Simulation summary

Q: What does PBE0-D3(BJ)/SMD//B3LYP-D4 give for the aqueous cleavage of the Ge-Ge bond of GeH3-GeH3 (a cluster model of germanium) by HF2⁻ (adduct-free direct pathway, 1 M etchant, 3 added explicit waters) (remark: this method missed its lab check; no saddle was found, so a constrained structure stands in for it)?
A: The Gibbs energy of the first transition state relative to the separated reactants (Ge-F forms and Ge-Ge breaks, 25 °C) is 151.0 kJ/mol.

Q: What does r2SCAN-D4//PBE0-D3(BJ) give for the gas-phase reaction Al(C2H5)2(acac) → Al(CH3C(O)CHC(CH2)O)(C2H5) + C2H6 (acac: acetylacetonate) (remark: not checked against measurements)?
A: The reaction enthalpy at 298 K is 100.0 kJ/mol.

Task: estimate the HISS result for a-InGaZnO₄ with interstitial F (mean over sites, E_F = E_CBM, vs. ½F₂) (remark: a learned potential made the glass; not checked against measurements).
Answer: formation energy (charge -1) -3.78 eV

Q: What does transition-state theory on rev-vdW-DF2//r2SCAN+rVV10 give for the reaction FC6H4NH2 → C6H5FN* + H* (by N-H scission) on bare Mo(110) (1.12 nm² cell, gas at 10 Pa) (remark: this method missed its lab check on sticking probabilities)?
A: The Arrhenius activation energy of the reaction from the adsorbed state (250 °C) is 0.72 eV, the log10 of the rate constant of the reaction from the adsorbed state in s⁻¹ (250 °C) is 6.5, the log10 of the reverse rate constant in s⁻¹ (250 °C) is 0.8 and the log10 of the reaction probability per collision (250 °C) is 0.0.

Q: What does LDA give for wurtzite-structure Ga₀.₇₅Sc₀.₂₅N with 4.17% of its cation sites occupied by B (cell relaxed to zero stress, single Ga₃₄Sc₁₂B₂N₄₈ SQS, all units switched together via the layered hexagonal phase)?
A: The spontaneous polarization (half the charge switched along c) is 124.3 μC/cm².

Task: estimate the ωB97M-V/C-PCM//B3LYP-D4 result for F⁻ attack on a SiH₃-SnH₃ cluster representing SiGeSn with Si–Sn bond rupture in aqueous medium (3 additional explicit H₂O, etchant at 1 mol L⁻¹, associative reaction path) (remark: this method missed its lab check).
Answer: Gibbs energy barrier at 25 °C (largest rise from the reactants or any minimum reached first) 49.3 kJ/mol and log10 of the Eyring rate per bond in s⁻¹ (25 °C, 1 mol/L of etchant) 4.2

Task: estimate the transition-state theory on rev-vdW-DF2//r2SCAN+rVV10 result for the reaction O-H* + Ru(EtCp)(NC4H4) → O-Ru(NC4H4)* + EtCpH (Ru(EtCp)(NC4H4) = (ethylcyclopentadienyl)(pyrrolyl)ruthenium) on Cu₂O(100) model of the Cu native oxide, with 5.6 bridging OH sites per nm² (surface cell area 1.43 nm², p = 10 Pa) (remark: this method missed its lab check on sticking probabilities; a lower path may exist; with estimated vibrations).
Answer: log10 of the net rate per site in s⁻¹, ignoring competing reactions (150 °C) -14.3, log10 of the net rate per site in s⁻¹, ignoring competing reactions (250 °C) -11.8, log10 of the net rate per site in s⁻¹, ignoring competing reactions (350 °C) -10.1 and log10 of the net rate per site in s⁻¹, ignoring competing reactions (450 °C) -8.9

Q: What does RPBE//rev-vdW-DF2 give for the reaction Al(C2H5)2(Cp)* → Al(C2H5)(Cp)* + C2H5* on Al-terminated Al3Ti(110) (remark: the barrier may be far too high, as the path may not begin at the reactant's lowest pose; the saddle is mainly another motion than the bond's breaking)?
A: The energy of the transition state relative to the gas-phase reactant is 0.69 eV.